Crystal; Symmetry; Theory; Result
LaRh2AsP; P4/nmm; r²SCAN; "La 5d partial density of states at the Fermi level per eV per La atom 0.48; La 4f partial density of states at the Fermi level per eV per La atom 0.089; Rh 4d partial density of states at the Fermi level per eV per Rh atom 0.55; As 4s partial density of states at the Fermi level per eV per As atom 0.014; As 4p partial density of states at the Fermi level per eV per As atom 0.36; P 3p partial density of states at the Fermi level per eV per P atom 0.21"
Sc2Pd2Ge; C2/c; r²SCAN; "Sc 3d partial density of states at the Fermi level per eV per Sc atom 0.60; Pd 4d partial density of states at the Fermi level per eV per Pd atom 0.12; Ge 4s partial density of states at the Fermi level per eV per Ge atom 0.013; Ge 4p partial density of states at the Fermi level per eV per Ge atom 0.28"
MgCoRhGa; F-43m; r²SCAN; "Co 3d partial density of states at the Fermi level per eV per Co atom 0.39; Rh 4d partial density of states at the Fermi level per eV per Rh atom 0.22; Ga 4s partial density of states at the Fermi level per eV per Ga atom 0.035; Ga 4p partial density of states at the Fermi level per eV per Ga atom 0.24"
DyMnGa; P-62m; r²SCAN; "Dy 5d partial density of states at the Fermi level per eV per Dy atom 0.46; Mn 3d partial density of states at the Fermi level per eV per Mn atom 0.42; Ga 4s partial density of states at the Fermi level per eV per Ga atom 0.009; Ga 4p partial density of states at the Fermi level per eV per Ga atom 0.24"
GaNbS2; P-6m2; r²SCAN; "Ga 4s partial density of states at the Fermi level per eV per Ga atom 0.16; Ga 4p partial density of states at the Fermi level per eV per Ga atom 0.20; Nb 4d partial density of states at the Fermi level per eV per Nb atom 0.57; S 3p partial density of states at the Fermi level per eV per S atom 0.15"
CoRhAs; F-43m; r²SCAN; "Co 3d partial density of states at the Fermi level per eV per Co atom 0.60; Rh 4d partial density of states at the Fermi level per eV per Rh atom 0.30; As 4s partial density of states at the Fermi level per eV per As atom 0.028; As 4p partial density of states at the Fermi level per eV per As atom 0.17"
Hf5TaRu6; Immm; r²SCAN; "Hf 5d partial density of states at the Fermi level per eV per Hf atom 0.22; Ta 5d partial density of states at the Fermi level per eV per Ta atom 0.41; Ru 4d partial density of states at the Fermi level per eV per Ru atom 0.38"
Ti3MnRh2Al3; P-62m; r²SCAN; "Ti 3d partial density of states at the Fermi level per eV per Ti atom 0.62; Mn 3d partial density of states at the Fermi level per eV per Mn atom 0.34; Rh 4d partial density of states at the Fermi level per eV per Rh atom 0.40; Al 3p partial density of states at the Fermi level per eV per Al atom 0.28"